{"formula": "a-InGaZnO4 (cooling rate 270 K/ps)", "case": "O atom (bonded to 1 In, 1 Ga and 1 Zn; 3.73 Å from the defect) at interstitial H (charge +1; as a hydroxyl; nearest metals Ga at 2.4 Å, In at 2.6 Å, In at 2.8 Å, Zn at 2.9 Å and Ga at 3.1 Å)", "xc": "HSE06 on r2SCAN geometries", "remark": "such values missed their lab check; a learned potential made the glass", "¹⁷O C_Q [MHz]": -3.55}